## bare GaN(10-10), ordered monolayer of the phosphonic acid C12H27O3P (R-PO(OH)2 → RPO3H* + H*, R = dodecyl, H* on a surface anion), 3.04 molecules per nm², 1 per cell
r2SCAN+rVV10 on rev-vdW-DF2 geometries results
remark: not checked against measurements; protons moved, so the layer isn't quite the equation's product
reaction energy per molecule (from the uncoated surface and the gas, negative if favourable): -6.44 eV

## bare Pt(111), ordered monolayer of the sulfonic acid C4H10O3S (R-SO3H → RSO3* + ½ H2, R = butyl), 5 molecules per nm², 1 per cell
rev-vdW-DF2 results
remark: not checked against measurements; includes a rearrangement of the surface
reaction energy per molecule (from the uncoated surface and the gas, negative if favourable): -0.66 eV
reaction energy per area (from the uncoated surface and the gas, negative if favourable): -3.3 eV/nm²

## bare tetragonal W2N(001), of the β-Mo2N type, ordered monolayer of the thiol C18H38S (R-SH → RS* + ½ H2, R = octadecyl), 5.46 molecules per nm², 1 per cell
optB88-vdW on rev-vdW-DF2 geometries results
remark: not checked against measurements; the uncoated surface has a lower, rebuilt form
reaction energy per molecule (from the uncoated surface and the gas, negative if favourable): -4.28 eV

## adsorbate-free AlN(10-10), ordered monolayer of the alcohol C18H38O (R-OH → RO* + H*, R = octadecyl, H* on a surface anion), 2.59 molecules per nm², 2 per cell
BEEF-vdW on rev-vdW-DF2 geometries results
remark: not checked against measurements
reaction energy per molecule (from the uncoated surface and the gas, negative if favourable): -4.15 eV

## adsorbate-free anatase TiO$_2$(101), ordered monolayer of the phosphonic acid C11H23O3P (R-PO(OH)2 → RPO3H* + H*, R = undec-10-enyl, H* on a surface anion), 2.58 molecules per nm², 1 per cell
r2SCAN+rVV10 on rev-vdW-DF2 geometries results
remark: not checked against measurements
reaction energy per molecule (from the uncoated surface and the gas, negative if favourable): -3.31 eV